amorphous indium gallium zinc oxide with an atomic ratio of In:Ga:Zn = 5:1:6, O atom (bonded to 2 In and 2 Zn at 1.96 to 2.21 Å), quenched, defect-free, sample ID 1; LAK on r2SCAN geometries (remark: such values missed their lab check; a learned potential made the glass); C_Q(¹⁷O) -1.76 MHz
thermal Ru ALD on Ru(0001) with Ru(MeCp)2 as precursor and N2O as the subsequent co-reactant, doses: 10 Pa for 2 s then 100 Pa for 10 s, with 5 s purges; a mean-field microkinetic model on optB88-vdW//rev-vdW-DF2 (worse than guessing on published processes) (remark: this model missed its lab check; the model has no sink for the precursor's carbon, so any that stays limits growth; no growth of Ru, with solid C favoured; that may be false, as this functional puts deposition too far uphill); net growth per cycle of ruthenium at a deposition temperature of 100 °C 0.00 atoms/nm²; net growth per cycle of ruthenium at a deposition temperature of 200 °C 0.00 atoms/nm²
Si3≡Si• dangling bond near the Si2N2O/Si(001) interface, 1.0 Å into the Si from interface 2, total charge -1, reaction: Si-H + H in a bond of the channel → bare Si + H2; HISS (remark: one path at one site in one model; the bonds that change differ from those named; the products have a lower arrangement; the same calculation in HSE06 missed its lab check); energy of the final state relative to the neutral dangling bond alone, H2 in the gas and an electron at the conduction edge of Si 0.69 eV
amorphous ternary oxide containing indium and gallium in a mole ratio of 1 to 1, O atom (bonded to 3 In and 1 Ga; 2.54 Å from the defect) at an O vacancy holding one H (charge +1; as H on metal; the missing O was bonded to 1 In and 3 Ga; nearest metals Ga at 1.8 Å, In at 2.0 Å, Ga at 2.5 Å, Ga at 2.7 Å and Ga at 3.0 Å); r2SCAN meta-GGA (remark: not checked against measurements; a learned potential made the glass; without the cell's charged background, about 0.2 eV higher per unit of positive charge; with the core hole its sign may differ); initial-state oxygen 1s core-electron binding energy minus its mean value in the film without defects 0.50 eV; O 1s binding energy shift without final-state effects, relative to the same atom in the absence of the defect 0.26 eV